monoclinic GeSiAs<sub>2</sub>O (#9)
functional: MACE-MPA-0 (machine-learned potential)
formation energy per atom: -0.6 eV atom⁻¹

tetragonal Bi<sub>4</sub>O<sub>4</sub>TeS (#129), (2+2) SL
functional: DFT (PBE)
average volume per atom: 20 Å3/atom

orthorhombic ScTaO<sub>4</sub> (#65)
functional: DFT (PBE)
average volume per atom: 12 Å3/atom

GaS, isolated sheet, 2L, parallel orientation, S eclipsing S
functional: PBE+D3(BJ)
E<sub>vac</sub> − E<sub>CBM</sub>: 3.8 eV

trigonal CdZnS<sub>2</sub> (#156)
functional: DFT-LDA
formation energy per atom: -0.8 eV atom⁻¹

InBiPBr, isolated sheet, two monolayers stacked with a 180° twist, bismuth above bromine
functional: PBE+D3(BJ)
remark: doubtful
work function: 4.9 eV

trigonal HfZrVN<sub>3</sub> (#156)
functional: PET-OMat-S (machine-learned potential)
average volume per atom: 11 Å3/atom

AgCu2Sn (P3m1)
functional: PET-OMAD-S (machine-learned potential)
average volume per atom: 16 Å3/atom

PtSe<sub>2</sub>, isolated sheet
functional: HSE06 hybrid DFT
theoretical bandgap energy: 1.9 eV

Bi2S3, sheet, two layers, turned 180°, S over Bi
functional: PBEsol+D3(BJ)
E<sub>vac</sub> − E<sub>CBM</sub>: 5.2 eV

BiSbSe3, sheet, two layers, turned 180°, Se over Sb
functional: HSE06 hybrid DFT
remark: doubtful
E<sub>vac</sub> − E<sub>CBM</sub>: 4.8 eV

monoclinic Mo<sub>2</sub>W<sub>2</sub>SeTe<sub>7</sub> (#6), (1+1) SL
functional: rev-vdW-DF2
average volume per atom: 25 Å3/atom